Calculated properties

Sn randomly substituted for Si in titanium disilicide (Fddd) (Si-site fraction 9%, overall site fraction 6.2/100) was studied in GGA-PBEsol, where its shortest distance from Sn to the nearest Sn equals 2.76 Å, its shortest distance from Sn to the nearest Ti equals 2.60 Å, its shortest distance from Sn to the nearest Si equals 2.62 Å, its shortest distance from Ti to the nearest Ti equals 2.99 Å, its shortest distance from Ti to the nearest Si equals 2.48 Å and its shortest distance from Si to the nearest Si equals 2.40 Å. Within r²SCAN+rVV10, the ligand transfer F* + Al(C2H5)3 → C2H5* + AlF(C2H5)2, which hands C2H5 to a top Al atom (originally bonded to 6 F) on sixfold-coordinated site on the α-AlF3 (01-12) surface (1.92 nm^2 surface supercell) (remark: the product has a lower form) is found to have a zero-point correction to the reaction energy (from the separated reactants to the separated products) of 0.02 eV.